First-principles data

Crystal	Symmetry	Case	Functional	Nearest-neighbour Be–Se distance, charge state 0 [Å]	Magnitude of the Be displacement from its lattice site for defect charge 0 [Å]
MgZn7Se8	F-43m	Be on Zn's site, an ordered alloy, on the 24g site with 4 Se neighbours at a mean 2.46 Å	DD-RSH-CAM	2.25	0.02